## CdTc2O7S (space group P3m1)
r2SCAN with spin-orbit coupling results
r2SCAN spin splitting at the valence band maximum: 0.000 meV
r2SCAN Rashba coefficient αR at the valence band maximum: 0.00 eV Å
r²SCAN spin-splitting energy ΔE at the CBM: 0.000 meV
r2SCAN Rashba coefficient αR at the CBM: 0.03 eV Å
r2SCAN VBM valley splitting: 0.000 meV

## CuSbTe2 (space group P6_3mc)
r2SCAN with spin-orbit coupling results
r2SCAN spin splitting at the valence band maximum: 108 meV
r2SCAN Rashba coefficient αR at the valence band maximum: 1.85 eV Å
single-axis spin fraction at the valence band edge in r²SCAN: 50 %
overall single-axis fraction of the VBM spin texture (r2SCAN): 50 %
r²SCAN spin-splitting energy ΔE at the CBM: 136 meV

## TlPb2Te2Br (space group I4/mmm)
r2SCAN with spin-orbit coupling results
r2SCAN spin splitting at the valence band maximum: 0.000 meV
r2SCAN Rashba coefficient αR at the valence band maximum: 0.00 eV Å
r²SCAN spin-splitting energy ΔE at the CBM: 0.000 meV
r2SCAN Rashba coefficient αR at the CBM: 0.00 eV Å
r2SCAN VBM valley splitting: 0.000 meV

## PbHg2SeS2 (space group P1)
r2SCAN with spin-orbit coupling results
r2SCAN spin splitting at the valence band maximum: 49 meV
r²SCAN spin-splitting energy ΔE at the CBM: 155 meV
r2SCAN Rashba coefficient αR at the CBM: 1.45 eV Å
fraction of the CBM spin texture along a single axis (r2SCAN): 99 %
r2SCAN overall share of conduction-band-edge spins along a single axis: 98 %

## Bi2GeTe4 (space group R3m)
r2SCAN with spin-orbit coupling results
r2SCAN spin splitting at the valence band maximum: 4 meV
r2SCAN Rashba coefficient αR at the valence band maximum: 0.41 eV Å
single-axis spin fraction at the valence band edge in r²SCAN: 50 %
overall single-axis fraction of the VBM spin texture (r2SCAN): 50 %
r²SCAN spin-splitting energy ΔE at the CBM: 7 meV

## Al(SeH)Se (space group Pm)
r2SCAN with spin-orbit coupling results
r2SCAN spin splitting at the valence band maximum: 67 meV
r2SCAN Rashba coefficient αR at the valence band maximum: 0.49 eV Å
single-axis spin fraction at the valence band edge in r²SCAN: 100 %
overall single-axis fraction of the VBM spin texture (r2SCAN): 95 %
r²SCAN spin-splitting energy ΔE at the CBM: 15 meV

## BaCuSbSe3 (space group Cc)
r2SCAN with spin-orbit coupling results
r2SCAN spin splitting at the valence band maximum: 10 meV
r²SCAN spin-splitting energy ΔE at the CBM: 35 meV
r2SCAN Rashba coefficient αR at the CBM: 0.28 eV Å
fraction of the CBM spin texture along a single axis (r2SCAN): 88 %
r2SCAN overall share of conduction-band-edge spins along a single axis: 77 %

## KBiTi2O6 (space group I4mm)
r2SCAN with spin-orbit coupling results
r2SCAN spin splitting at the valence band maximum: 0.000 meV
r2SCAN Rashba coefficient αR at the valence band maximum: 0.01 eV Å
r²SCAN spin-splitting energy ΔE at the CBM: 23 meV
r2SCAN Rashba coefficient αR at the CBM: 0.35 eV Å
fraction of the CBM spin texture along a single axis (r2SCAN): 50 %

## NbOBr2 (space group P-1)
r2SCAN with spin-orbit coupling results
r2SCAN spin splitting at the valence band maximum: 0.000 meV
r2SCAN Rashba coefficient αR at the valence band maximum: 0.00 eV Å
r²SCAN spin-splitting energy ΔE at the CBM: 0.000 meV
r2SCAN Rashba coefficient αR at the CBM: 0.00 eV Å
r2SCAN VBM valley splitting: 0.000 meV

## YInS2 (space group R-3m)
r2SCAN with spin-orbit coupling results
r2SCAN spin splitting at the valence band maximum: 0.000 meV
r2SCAN Rashba coefficient αR at the valence band maximum: 0.00 eV Å
r²SCAN spin-splitting energy ΔE at the CBM: 0.000 meV
r2SCAN Rashba coefficient αR at the CBM: 0.00 eV Å
r2SCAN VBM valley splitting: 0.000 meV

## TaNS (space group Pmmn)
r2SCAN with spin-orbit coupling results
r2SCAN spin splitting at the valence band maximum: 0.000 meV
r2SCAN Rashba coefficient αR at the valence band maximum: 0.00 eV Å
r²SCAN spin-splitting energy ΔE at the CBM: 0.000 meV
r2SCAN Rashba coefficient αR at the CBM: 0.00 eV Å
r2SCAN VBM valley splitting: 0.000 meV

## MoAsTe (space group P6_3/mmc)
r2SCAN with spin-orbit coupling results
r2SCAN spin splitting at the valence band maximum: 0.000 meV
r2SCAN Rashba coefficient αR at the valence band maximum: 0.00 eV Å
r²SCAN spin-splitting energy ΔE at the CBM: 0.000 meV
r2SCAN Rashba coefficient αR at the CBM: 0.00 eV Å
r2SCAN VBM valley splitting: 0.000 meV

## InGa2AlSb4 (space group Pmn2_1)
r2SCAN with spin-orbit coupling results
r2SCAN spin splitting at the valence band maximum: 0.000 meV
r2SCAN Rashba coefficient αR at the valence band maximum: 0.27 eV Å
single-axis spin fraction at the valence band edge in r²SCAN: 88 %
overall single-axis fraction of the VBM spin texture (r2SCAN): 85 %
r²SCAN spin-splitting energy ΔE at the CBM: 7 meV

## K3NaAu2As2 (space group P2_1/m)
r2SCAN with spin-orbit coupling results
r2SCAN spin splitting at the valence band maximum: 0.000 meV
r2SCAN Rashba coefficient αR at the valence band maximum: 0.00 eV Å
r²SCAN spin-splitting energy ΔE at the CBM: 0.000 meV
r2SCAN Rashba coefficient αR at the CBM: 0.00 eV Å
r2SCAN VBM valley splitting: 0.000 meV

## K2PbSnO3 (space group R3m)
r2SCAN with spin-orbit coupling results
r2SCAN spin splitting at the valence band maximum: 28 meV
r2SCAN Rashba coefficient αR at the valence band maximum: 0.66 eV Å
single-axis spin fraction at the valence band edge in r²SCAN: 50 %
r²SCAN spin-splitting energy ΔE at the CBM: 17 meV
r2SCAN Rashba coefficient αR at the CBM: 0.52 eV Å

## Cd3PI3 (space group Pm)
r2SCAN with spin-orbit coupling results
r2SCAN spin splitting at the valence band maximum: 1 meV
r2SCAN Rashba coefficient αR at the valence band maximum: 0.14 eV Å
single-axis spin fraction at the valence band edge in r²SCAN: 99 %
overall single-axis fraction of the VBM spin texture (r2SCAN): 90 %
r²SCAN spin-splitting energy ΔE at the CBM: 3 meV

## chalcopyrite CdGeP2
r2SCAN with spin-orbit coupling results
r2SCAN spin splitting at the valence band maximum: 0.000 meV
r2SCAN Rashba coefficient αR at the valence band maximum: 0.04 eV Å
r²SCAN spin-splitting energy ΔE at the CBM: 0.000 meV
r2SCAN Rashba coefficient αR at the CBM: 0.03 eV Å
r2SCAN VBM valley splitting: 0.000 meV

## Sr4Bi2O (space group I4mm)
r2SCAN with spin-orbit coupling results
r2SCAN spin splitting at the valence band maximum: 0.000 meV
r2SCAN Rashba coefficient αR at the valence band maximum: 0.01 eV Å
r²SCAN spin-splitting energy ΔE at the CBM: 0.000 meV
r2SCAN Rashba coefficient αR at the CBM: 0.00 eV Å
r2SCAN VBM valley splitting: 0.000 meV

## Cs2TlAsI6 (space group R-3)
r2SCAN with spin-orbit coupling results
r2SCAN spin splitting at the valence band maximum: 0.000 meV
r2SCAN Rashba coefficient αR at the valence band maximum: 0.00 eV Å
spin-orbit split-off energy ΔSO of the conduction band in r2SCAN: 0.579 eV
r²SCAN spin-splitting energy ΔE at the CBM: 0.000 meV
r2SCAN Rashba coefficient αR at the CBM: 0.00 eV Å

## RbBr3 (space group R-3m)
r2SCAN with spin-orbit coupling results
r2SCAN spin splitting at the valence band maximum: 0.000 meV
r2SCAN Rashba coefficient αR at the valence band maximum: 0.00 eV Å
r²SCAN spin-splitting energy ΔE at the CBM: 0.000 meV
r2SCAN Rashba coefficient αR at the CBM: 0.00 eV Å
r2SCAN VBM valley splitting: 0.000 meV

## ScHBrF (space group Cmc2_1)
r2SCAN with spin-orbit coupling results
r2SCAN spin splitting at the valence band maximum: 1 meV
r²SCAN spin-splitting energy ΔE at the CBM: 0.000 meV
r2SCAN Rashba coefficient αR at the CBM: 0.01 eV Å
r2SCAN VBM valley splitting: 0.000 meV

## SrMg5SbAs3 (space group P3m1)
r2SCAN with spin-orbit coupling results
r2SCAN spin splitting at the valence band maximum: 0.000 meV
r2SCAN Rashba coefficient αR at the valence band maximum: 0.00 eV Å
r²SCAN spin-splitting energy ΔE at the CBM: 0.000 meV
r2SCAN Rashba coefficient αR at the CBM: 0.02 eV Å
r2SCAN VBM valley splitting: 0.000 meV

## CsAu3S2 (space group P-3m1)
r2SCAN with spin-orbit coupling results
r2SCAN spin splitting at the valence band maximum: 0.000 meV
r2SCAN Rashba coefficient αR at the valence band maximum: 0.00 eV Å
r²SCAN spin-splitting energy ΔE at the CBM: 0.000 meV
r2SCAN Rashba coefficient αR at the CBM: 0.00 eV Å
r2SCAN VBM valley splitting: 0.000 meV

## Hg3BrF5 (space group Cm)
r2SCAN with spin-orbit coupling results
r2SCAN spin splitting at the valence band maximum: 74 meV
r2SCAN Rashba coefficient αR at the valence band maximum: 0.51 eV Å
single-axis spin fraction at the valence band edge in r²SCAN: 99 %
overall single-axis fraction of the VBM spin texture (r2SCAN): 99 %
r²SCAN spin-splitting energy ΔE at the CBM: 2 meV